Simulation summary

According to r²SCAN+rVV10 shifted to the HSE06 gap, CsTe4Y in P4/nbm has a refractive index at long wavelengths of 2.95, an electronic permittivity of 8.72, a refractive index at 589 nm of 3.99, a birefringence at long wavelengths of 0.818, a birefringence at 589 nm of 1.855 and an onset of direct absorption at 1 per μm of 1.96 eV.
At the r²SCAN shifted to the HSE06 gap level, NpO5Rb4 in I4 shows a refractive index at long wavelengths of 1.75, an electronic permittivity of 3.05, a refractive index at 589 nm of 1.78, a birefringence at long wavelengths of 0.084, a birefringence at 589 nm of 0.085 and a Abbe number of 35.
According to r²SCAN+rVV10 shifted to the HSE06 gap, C17H15N3O3 in Cc has a refractive index at long wavelengths of 1.83, an electronic permittivity of 3.34, a refractive index at 589 nm of 1.90, a birefringence at long wavelengths of 0.223, a birefringence at 589 nm of 0.293 and a Abbe number of 12.
At the r²SCAN shifted to the HSE06 gap level, BaF7Sb in P21/c shows a refractive index at long wavelengths of 1.49, an electronic permittivity of 2.21, a refractive index at 589 nm of 1.50, a birefringence at long wavelengths of 0.017, a birefringence at 589 nm of 0.018 and a Abbe number of 80.